1. Al$_6$GaP$_6$As [R3m], neutral $\mathrm{As_{P}}$ (site 6 of 6), relative to the pure elements, supercell of 42 atoms: SOGGA formation energy 0.30 eV
2. magnesium silver fluoride MgAgF$_4$ [P2$_1$/c], neutral $\mathrm{V_{Mg}}$, relative to the pure elements, supercell of 24 atoms: DFT (PBEsol) formation energy 9.09 eV
3. intermetallic ZrPtPdIn [F$\bar{4}$3m], neutral $\mathrm{Pt_{In}}$, relative to the pure elements, supercell of 32 atoms: r2SCAN meta-GGA formation energy 0.14 eV
4. titanium tantalum silicide Ti$_3$Ta$_3$Si$_4$ [C2], neutral $\mathrm{Ti_{Ta}}$ (6-fold site), relative to the pure elements, supercell of 30 atoms: DFT (PBEsol) (remark: doubtful: it relaxed to a cell whose proportions differ from the given one's by over 8%) formation energy -0.32 eV
5. Ni3Bi2Se2 [C2/m], neutral Bi vacancy (site 1 of 2), 28-atom cell, from the pure elements: r2SCAN meta-GGA formation energy 0.79 eV
6. Ni4AuIn [F-43m], neutral In vacancy, 24-atom cell, from the pure elements: optB88-vdW (remark: not the ground state; doubtful: it includes the strain energy of another functional's geometry) formation energy 1.82 eV
7. intermetallic Ir$_2$RhNiAl$_4$ [P4mm], neutral $\mathrm{Ni_{Ir}}$ (8-fold site), relative to the pure elements, supercell of 32 atoms: MACE-MPA-0 (machine-learned potential) formation energy 0.74 eV
8. Ti2SiGe3 [C222], neutral Ge vacancy (10-fold site), 36-atom cell, from the pure elements: TM (remark: doubtful: it includes the strain energy of another functional's geometry) formation energy 2.27 eV
9. Ir$_4$Sr$_2$GeSb$_3$ [P$\bar{4}$m2], neutral $\mathrm{V_{Sb}}$ (4-fold site), relative to the pure elements, supercell of 30 atoms: HSE06 hybrid DFT (remark: doubtful: it includes the strain energy of another functional's geometry) formation energy 2.18 eV
10. Ca2Pd3AuGa4 [P-4m2], neutral Au-on-Ca antisite, 30-atom cell, from the pure elements: SevenNet-0 (machine-learned potential) formation energy 2.06 eV
11. L21 InAu$_2$Gd, neutral $\mathrm{Gd_{In}}$, relative to the pure elements, supercell of 32 atoms: r2SCAN meta-GGA (remark: doubtful: it includes the strain energy of another functional's geometry) formation energy -0.06 eV
12. magnesium zinc oxide Mg$_3$ZnO$_4$ [C2/m], neutral $\mathrm{V_{Mg}}$ (site 3 of 3), relative to the pure elements, supercell of 32 atoms: WC (remark: doubtful: it includes the strain energy of another functional's geometry) formation energy 8.42 eV
13. In$_7$P$_6$Sb [R3m], neutral $\mathrm{V_{P}}$ (site 2 of 6), relative to the pure elements, supercell of 42 atoms: PET-OMat-S (machine-learned potential) formation energy 2.18 eV
14. CdZn2O3 [Pm], neutral O vacancy (site 1 of 6), 24-atom cell, from the pure elements: DFT-LDA (remark: doubtful: it includes the strain energy of another functional's geometry) formation energy 3.28 eV
15. Sn$_2$Pb$_5$S$_5$Se$_2$ [Cm], neutral $\mathrm{Se_{S}}$ (site 2 of 5), relative to the pure elements, supercell of 42 atoms: r2SCAN meta-GGA formation energy 0.07 eV
16. IrPTe [P2$_1$3], neutral $\mathrm{V_{Ir}}$, relative to the pure elements, supercell of 24 atoms: LAK (remark: doubtful: it includes the strain energy of another functional's geometry) formation energy 4.64 eV
17. La6AsP2Se3 [C2/m], neutral As interstitial, 36-atom cell, from the pure elements: DFT-LDA (remark: doubtful: it includes the strain energy of another functional's geometry) formation energy 1.48 eV
18. Mg6La2Si3 [P31m], neutral Si vacancy, 66-atom cell, from the pure elements: r2SCAN meta-GGA formation energy 2.06 eV
19. intermetallic Ba$_2$Au [I4/mmm], neutral $\mathrm{V_{Ba}}$, supercell size: 27 atoms, chemical potential limit: Ba-rich: DFT (PBEsol) formation energy 1.12 eV
20. MgPt3 [Pm-3m], neutral Pt vacancy, 32-atom cell, Pt-rich: DFT (PBEsol) formation energy 2.01 eV
21. SnGe$_6$STe$_6$ [Cm], neutral $\mathrm{V_{Te}}$ (site 5 of 6), relative to the pure elements, supercell of 42 atoms: r2SCAN meta-GGA formation energy 1.54 eV
22. SnGeSi$_{14}$ [Cm], neutral $\mathrm{V_{Si}}$ (site 13 of 14), relative to the pure elements, supercell of 48 atoms: DFT (PBEsol) (remark: doubtful) formation energy 2.99 eV
23. silver gallium telluride Ag$_3$GaTe$_4$ [I$\bar{4}$2m], neutral $\mathrm{V_{Te}}$, relative to the pure elements, supercell of 32 atoms: SevenNet-l3i5 (machine-learned potential) formation energy 0.29 eV
24. GaAl6As6Sb [R3m], neutral Sb-on-As antisite (site 1 of 6), 42-atom cell, from the pure elements: DFT (PBEsol) formation energy 0.54 eV
25. intermetallic Pd$_3$Ni$_3$Sn$_2$ [Pmmm], neutral $\mathrm{V_{Pd}}$ (next to 6 Ni, 2 Pd and 4 Sn), relative to the pure elements, supercell of 32 atoms: GAM (remark: doubtful: it includes the strain energy of another functional's geometry) formation energy 2.03 eV
26. strontium silver tin germanide Sr$_2$Ag$_4$SnGe$_3$ [P$\bar{4}$m2], neutral $\mathrm{V_{Ag}}$ (site 2 of 3), relative to the pure elements, supercell of 30 atoms: PET-OMat-S (machine-learned potential) formation energy 1.06 eV
27. Sn$_3$WS$_4$Se$_4$ [R3m], neutral $\mathrm{V_{S}}$ (next to 3 Sn), relative to the pure elements, supercell of 48 atoms: HSE06 hybrid DFT (remark: doubtful: it includes the strain energy of another functional's geometry) formation energy -0.73 eV
28. intermetallic Ta$_3$Mo$_2$ [R$\bar{3}$m], neutral $\mathrm{V_{Mo}}$, supercell size: 35 atoms, chemical potential limit: Ta-rich: PET-OMat-S (machine-learned potential) formation energy 2.99 eV
29. hafnium zirconium molybdenum nitride HfZrMoN$_3$ [P$\bar{6}$m2], neutral $\mathrm{V_{Mo}}$, relative to the pure elements, supercell of 48 atoms: r²SCAN+SOC (remark: doubtful: it includes the strain energy of another functional's geometry) formation energy 0.16 eV
30. intermetallic Sr$_2$Au$_3$Ga$_6$ [P31m], neutral $\mathrm{Ga_{i}}$, relative to the pure elements, supercell of 33 atoms: DFT (PBEsol) formation energy 0.88 eV
31. Ga$_4$In$_4$SSe$_7$ [P1], neutral $\mathrm{V_{Ga}}$ (site 4 of 4), relative to the pure elements, supercell of 32 atoms: DFT-LDA (remark: doubtful: it includes the strain energy of another functional's geometry) formation energy 2.36 eV
32. yttrium iridium germanide YIrGe [Pnma], neutral $\mathrm{V_{Ir}}$, relative to the pure elements, supercell of 24 atoms: r2SCAN meta-GGA formation energy 2.09 eV